At the PET-MAD-S 1.6 (machine-learned potential) level, an ordered In0.5Ga0.5P(110) slab (space group No. 26) (film thickness 10.3 Å) shows a surface energy of 0.67 J/m².